Simulation summary

We ran WC on a (11-20) thin film of aluminum diboride (AlB₂) (about 8 Å thick) and found that its density of states within about 0.2 eV of the Fermi energy is 0.191 states/eV per atom.
When hexagonal MgSc₄C₂S (space group P-6m2, #187) is calculated with DFT-PBEsol, the density of states within about 0.4 eV of the Fermi energy is 0.508 states/eV per atom.
When a neutral missing P atom (next to 4 Ga) in trigonal Ga₅AlN₄P₂ (space group P3, #143) (36-atom cell, from the pure elements) is calculated with rMS-RPBEl (remark: doubtful: it includes the strain energy of another functional's geometry), the defect formation energy is 2.0 eV.
We ran r2SCAN+SOC on the (100) surface of InAl4N5 (space group I-4) (7.1 Å film) and found that its ionization potential (IP) is 5.9 eV.